Computed values

formula  space group  functional  remark  top optical phonon [cm⁻¹]
orthorhombic HfO₄W  Cmmm  PET-OMat-S (machine-learned potential)  doubtful: it relaxed to a cell whose proportions differ from the given one's by over 8%; without LO-TO splitting  738
orthorhombic AsGaSc₂Ta₂  F222  PET-OMAD-S (machine-learned potential)  without LO-TO splitting  295
tetragonal CoFe₂Ni  P4/mmm  LDA  without LO-TO splitting  285
rhombohedral GaMgO₄Sc  R3m  SevenNet-0 (machine-learned potential)  without LO-TO splitting  642
trigonal HgSeTe₂Zn₂  P3m1  PBEsol  without LO-TO splitting  192
orthorhombic SeTe₄Zn₅  Imm2  Stillinger-Weber (force field)  without LO-TO splitting  307
monoclinic C₆NbTa₅  C2/m  PET-OMAD-S (machine-learned potential)  without LO-TO splitting  696
CdZn4S4Se  R3m  PET-OMAD-S (machine-learned potential)  without LO-TO splitting  333
orthorhombic CoCuNi  Imm2  PET-OMat-S (machine-learned potential)  without LO-TO splitting  257
orthorhombic CoCuSi₂  Pmc2₁  SevenNet-0 (machine-learned potential)  doubtful: it relaxed to a cell whose proportions differ from the given one's by over 8%; without LO-TO splitting  371
monoclinic In₃SSe₂  Cm  PET-MAD-S 1.6+D3(BJ) (machine-learned potential)  without LO-TO splitting  305
trigonal Al₃AsP₂  P3m1  PET-OMat-S (machine-learned potential)  without LO-TO splitting  427
trigonal GeSSn₂Te₂  P3m1  PBEsol  without LO-TO splitting  195
Li3Mg2  C2/m  MACE-MPA-0 (machine-learned potential)  without LO-TO splitting  319
CoPtNi  Imm2  SevenNet-l3i5 (machine-learned potential)  without LO-TO splitting  228
rhombohedral AlO₃Sc  R3c  rigid-ion Morse (force field)  without LO-TO splitting  826